Simulation summary

At the r2SCAN + Landauer transport level, Sc at the Σ5 (310)[001] symmetric tilt grain boundary in bcc Mo (substituting for Mo, 1.27 solute atoms per nm²) (remark: this method missed its lab check on pure metals' clean boundaries; may not be converged) shows a RA_doped − RA_clean of 0.135 fΩ m², an area-normalized resistance of 0.803 fΩ m², a mean electron reflectance of 49.6 % and an areal Landauer conductance of 0.6181 ×10¹⁵ S/m².
At the r2SCAN + Landauer transport level, Ru at the Σ11 (332)[1-10] symmetric tilt grain boundary in fcc Cu (substituting for Cu, 3.34 solute atoms per nm²) (remark: this method missed its lab check on pure metals' clean boundaries; may not be converged) shows a RA_doped − RA_clean of 0.217 fΩ m², an area-normalized resistance of 0.400 fΩ m², a mean electron reflectance of 31.0 % and an areal Landauer conductance of 0.7751 ×10¹⁵ S/m².
According to PBEsol+SOC + Landauer transport, Ti at the Σ9 (114)[1-10] symmetric tilt grain boundary in bcc W (substitutional solute on the W site, 4.69 atoms nm⁻²) (remark: the same calculation in r2SCAN missed its lab check on pure metals' clean boundaries; may not be converged) has a RA_doped − RA_clean of -0.040 fΩ m², an area-normalized resistance of 1.56 fΩ m², a mean electron reflectance of 55.7 % and an areal Landauer conductance of 0.3580 ×10¹⁵ S/m².
According to r2SCAN + Landauer transport, W at the Σ3 (112)[1-10] symmetric tilt grain boundary in fcc Rh (substituting for Rh, 1.41 solute atoms per nm²) (remark: this method missed its lab check on pure metals' clean boundaries; the solute hardly binds there; the solute's site lies off the boundary plane; may not be converged) has a RA_doped − RA_clean of 0.046 fΩ m², an area-normalized resistance of 0.414 fΩ m², a mean electron reflectance of 48.9 % and an areal Landauer conductance of 1.182 ×10¹⁵ S/m².
At the PBEsol + Landauer transport level, Ag at the (10-13)[1-210] symmetric tilt grain boundary in hcp Ru (substitutional solute on the Ru site, 1.5 atoms nm⁻²) (remark: the same calculation in r2SCAN missed its lab check on pure metals' clean boundaries; may not be converged) shows a RA_doped − RA_clean of 0.079 fΩ m², an area-normalized resistance of 0.399 fΩ m², a mean electron reflectance of 41.1 % and an areal Landauer conductance of 1.031 ×10¹⁵ S/m².
According to PBEsol+SOC + Landauer transport, the Ta-decorated Σ5(001) twist GB in fcc-Ir (substitutional solute on the Ir site, 2.71 atoms nm⁻²) (remark: the same calculation in r2SCAN missed its lab check on pure metals' clean boundaries; may not be converged) has a RA_doped − RA_clean of 0.144 fΩ m², an area-normalized resistance of 0.755 fΩ m², a mean electron reflectance of 59.2 % and an areal Landauer conductance of 0.7841 ×10¹⁵ S/m².
According to PBEsol + Landauer transport, Ti substituting for Si at the (101) twin boundary in MnP-type NiSi (0.99 solute atoms per nm²) (remark: the same calculation in r2SCAN missed its lab check on pure metals' clean boundaries; a lower structure may exist; may not be converged) has a RA_doped − RA_clean of 0.42 fΩ m², an area-normalized resistance of 2.02 fΩ m², a mean electron reflectance of 56.1 % and an areal Landauer conductance of 0.2773 ×10¹⁵ S/m².